aqueous deprotonation reaction [Sc(C2O4)(H2O)5]⁺ → [Sc(C2O4)(OH)(H2O)4] + H⁺, ligand, in any protonation state: oxalate
functional: ωB97M-V/SMD//B3LYP-D4 with no outer waters and a literature proton hydration energy
remark: this method missed its lab check; the method's mean absolute error on like measurements is 4.1 log units
pK_a at 25 °C: 2.5
ΔrG° at 25 °C: 14.2 kJ mol⁻¹

protolytic equilibrium [TiO(C2H3O2)2(H2O)2] ⇌ [Ti(C2H3O2)2(OH)3]⁻ + H⁺ in aqueous medium, ligand, in any protonation state: acetate
functional: r²SCAN-D4/SMD//B3LYP-D4 with 12 explicit outer waters
remark: the same calculation in ωB97M-V/SMD missed its lab check; the method's mean absolute error on like measurements is 2.6 log units
pK_a at 25 °C: 2.7

protolytic equilibrium [Fe(C6H6O7)(H2O)3] ⇌ [Fe(C6H5O7)(H2O)3]⁻ + H⁺ in aqueous medium, ligand, in any protonation state: citrate
functional: ωB97M-V/C-PCM//B3LYP-D4 with no outer waters and a literature proton hydration energy
remark: the same calculation in ωB97M-V/SMD missed its lab check
pK_a at 25 °C: 4.5

aqueous speciation reaction [In(C10H13N2O8)(H2O)] + H2O = [In(C10H12N2O8)(H2O)2]^- + H^+, ligand, in any protonation state: ethylenediaminetetraacetate
functional: LC-ωPBE-D3(BJ)/SMD//B3LYP-D4 with no outer waters and a literature proton hydration energy
remark: the same calculation in ωB97M-V/SMD missed its lab check; the method's mean absolute error on like measurements is 4.1 log units
pK_a at 25 °C: 4.9